Calculated properties

With r2SCAN+rVV10, we obtain for the orthorhombic Al₄BiSb₃(110) surface (Pmn2₁, No. 31) a γ_surf of 0.7 J/m^2.

With DFT-r2SCAN, we obtain for orthorhombic CsC₂As (Cmcm, No. 63) a modulus of rigidity (G) of 27 GPa and a Young's modulus E of 66 GPa.

Calculations on the trigonal Hf₂CuB₃(0001) surface (P3̄m1, No. 164) with DFT-r2SCAN yield a WF of 3.5 eV.

Calculations on monoclinic InBrF₂ (Cc, No. 9) with G₀W₀@r2SCAN (with r2SCAN's spin-orbit coupling added) yield a theoretical minimum direct band gap (G0W0+SOC) of 4.19 eV and a theoretical minimum direct gap minus fundamental gap from G0W0 with spin-orbit coupling of 0.00 eV.

Calculations on hexagonal RbF (P6₃/mmc, No. 194) with DD-r2SCANH with spin-orbit coupling yield a theoretical bandgap of 11.1 eV. Experimentally, RbF (rock salt, Fm-3m) has a band gap of 10.3 eV (mostly low-temperature values).

With DFT-r2SCAN, we obtain for the (311) surface of ZrTiZn4 (F-43m) a γ_surf of 1.7 J/m^2.

Calculations on the hexagonal W₂Co₃Si(213̄0) surface (P6₃/mmc, No. 194) (NSP calculation) with DFT-PBEsol yield a γ_surf of 3.4 J/m^2.

With DD-r2SCANH with spin-orbit coupling, we obtain for tetragonal AgCu₂TaSe₄ (P4̄2m, No. 111) a theoretical bandgap of 2.4 eV.

Calculations on H in an interstitial position in monoclinic Pt₂Sb₃Te (P2₁, No. 4) with r2SCAN+rVV10 yield a binding energy for single-H insertion of -0.91 eV, a ΔV on adding one H atom of 1.5 Å^3 and a Δμ_tot of the cell upon incorporation of a single H atom of 0.00 Bohr magnetons.

Calculations on monoclinic KCu₅S₃ (C2/c, No. 15) with DFT-r2SCAN yield a D_calc of 4.70 g/cc, an atomisation energy per atom of 3.67 eV/atom and a density of states at the Fermi level of 0.064 per eV per atom.

With DFT-r2SCAN, we obtain for the tetragonal Pt₈Pb(100) surface (I4/mmm, No. 139) a γ_surf of 1.4 J/m^2.

With DFT-r2SCAN, we obtain for a (201)-oriented surface of lautite (CuAsS) a γ_surf of 0.5 J/m^2.